When Pt2Al (space group Pmma) is calculated with r2SCAN, the average volume per atom is 14.6 Å³/atom.
When CrBa5N5 (space group C2/m) is calculated with r²SCAN+rVV10, the lattice contribution to the thermal conductivity along a at 300 K (Boltzmann transport, r2SCAN functional) is 3.60 W/m-K, the lattice thermal cond. κ_latt ∥ b (T = 300 K, r2SCAN, Boltzmann eq.) is 3.34 W/m-K, the r2SCAN BTE lattice thermal conductivity along c at 300 K is 1.45 W/m-K, the κ-weighted median phonon MFP (r2SCAN, BTE, 300 K) is 68.8 nm, the κ_L (avg., isotopically pure, 300 K, r2SCAN-BTE) is 2.75 W/m-K and the r2SCAN BTE 4ph share of heat-carrying phonon scattering at T = 300 K is 4.2 %.
We ran HSE06 on PrCrB4 (space group Pbam) (remark: 4f levels left out) and found that its computed VBM–CBM gap is 0.00 eV.
We ran r2SCAN on MnTi3 (space group Immm) and found that its average volume per atom is 15.2 Å³/atom.